DFT results

[HSE06] CuAl2O4 (Fd-3m), N substituting for O, 1 in 16: net spin moment of the cell = 5 μB, largest spin moment on one atom = 0.834 μB
[HSE06] Ni2 Si3 V1 (P-4m2): density of states within about 0.4 eV of the Fermi level = 0.426 states/eV per atom
[SevenNet-l3i5 (machine-learned potential)] F9 Pd1 Pt2 (P321), neutral missing F atom (VF) (next to 2 Pt), 36-atom supercell, referenced to the pure elements: formation energy = 2.67 eV
[GGA-PBEsol] CoPt3 (Pmmm), (110) surface, 8.8 Å film: net magnetic moment = 0.73 μB/atom
[WC] Al3 Zn1 (010) surface (C2/m), film thickness 8.4 Å (remark: doubtful: it includes the strain energy of another functional's geometry): surface energy = 1.02 J/m2
[PET-OMAD-S (machine-learned potential)] Al1 B1 In1 P3 (11-20) surface (P3m1), film thickness 3.7 Å: surface energy = 0.45 J/m2
[GGA-PBEsol] Cd2 La2 O2 P1 Sb1 (P4mm), Si substituting for Sb (SiSb), 1 out of 4: calculated widest gap near the Fermi level = 0.698 eV, calculated gap between filled and empty levels = 0.000 eV
[GGA-PBEsol] Ta1 Ti2 Zn6 (10-10) surface (P6/mmm), film thickness 18.9 Å: density of states within about 0.2 eV of the Fermi level = 0.903 states/eV per atom
[r2SCAN+rVV10] ScSb5Se6Te3, sheet (remark: doubtful): electron affinity = 3.81 eV
[LDA] S1 Te1 W1, neutral missing W atom (VW) (12-fold site) in a sheet, 36 atoms per supercell: ionization energy = 5.05 eV
[vdW-DF2] Cr1 V3 Zr2 (R-3m), Ta substituting for Zr (Ta_Zr), 1 out of 8 (remark: doubtful: it includes the strain energy of another functional's geometry): substitution energy = -0.23 eV
[HSE06] Ag1 Cl6 Cs1 Sn1 (11-20) surface (P312), film thickness 6.8 Å: ionization energy = 7.40 eV
[LDA] Ti6Cr2C3N5 (P1), neutral C vacancy (site 2 of 3), 32-atom cell, from the pure elements (remark: doubtful: it includes the strain energy of another functional's geometry): formation energy = 0.98 eV
[r²SCAN] Ta2Si (I4/mcm), Hf substituting for Ta, 1 in 16: density of states within about 0.4 eV of the Fermi level = 0.535 states/eV per atom
[HISS] Fe2 Mn1 Ni1 (11-20) surface (R-3m), film thickness 4.9 Å (remark: doubtful): work function = 3.61 eV
[r²SCAN] SrPb3Ge2Se8 (C2) (remark: doubtful): hole mass (harmonic mean over directions) = 1.350 m_e
[TM] In3 Mg4 (P63/m), Si substituting for In (SiIn), doped with 5.56% silicon: density of states within about 0.4 eV of the Fermi level = 0.420 states/eV per atom
[LDA] Ag1 Ni2 Sc1 (P4/mmm), Lu substituting for Sc (LuSc), doped with 25% lutetium (remark: doubtful: differences from other cells or methods may come from unequal k-meshes, smearings or other settings): density of states within about 0.4 eV of the Fermi level = 0.398 states/eV per atom
[r²SCAN] Hf1 Mo3 V8 (P3m1), Mn substituting for vanadium (Mn_V) (site 4 of 4), 1 out of 24: lattice constant a = 4.995 Å, lattice constant c = 8.071 Å, mean distance from the doped site to its 12 nearest neighbours = 2.684 Å, change in volume per atom = -0.534 %
[SCAN+rVV10] Al3 As6 B2 Ga1 (P3m1), Sn substituting for As (SnAs) (site 6 of 6), 1 out of 18 (remark: doubtful: it includes the strain energy of another functional's geometry): substitution energy = 1.99 eV
[r²SCAN] In8NAs7 (R3): volume = 24.3 Å³/atom
[HSE06] Co4 K1 Rb1 Se4 (Cmmm): density of states within about 0.4 eV of the Fermi level = 0.149 states/eV per atom, spin polarisation near the Fermi level = -99.92 %, largest spin moment on one atom = 2.355 μB
[r2SCAN+D3(BJ)] Cd1 Mg2 O5 Zn2 (I-4m2), Y substituting for Mg (YMg), 1 out of 10 (remark: doubtful: it includes the strain energy of another functional's geometry): substitution energy = -1.23 eV
[GGA-PBEsol] Ba2 Bi1 O6 Ta1 (R-3), Na substituting for Ba (NaBa), 1 out of 6: substitution energy = 3.77 eV
[HSE06] C1 K1 N6 O2 (P-1), P substituting for C (PC), 1 out of 4: calculated widest gap near the Fermi level = 1.630 eV, calculated gap between filled and empty levels = 1.630 eV, net spin moment of the cell = 1 μB, largest spin moment on one atom = 0.159 μB
[r²SCAN] Bi1 La2 O2 (I4/mmm), C substituting for O (CO), 1 out of 10: density of states within about 0.4 eV of the Fermi level = 0.290 states/eV per atom
[GGA-PBEsol] In3 La1 Y2 (110) surface (P4/mmm), film thickness 10.6 Å: surface energy = 0.98 J/m2
[r2SCAN+SOC] SrPdSi3 (I4mm), (100) surface, 4.3 Å film: work function = 3.84 eV
[N12] BaSrTi2O6 (R3m): bulk modulus = 125 GPa
[r²SCAN] ordered Ga0.5Al0.5Cl2 (P21/c): formation energy = -1.47 eV/atom
[r²SCAN] Co1 Pd3 (11-20) surface (R-3m), film thickness 4.0 Å: work function = 4.52 eV
[LDA] Al2 P1 Ti6 (P-62m): density of states within about 0.4 eV of the Fermi level = 0.982 states/eV per atom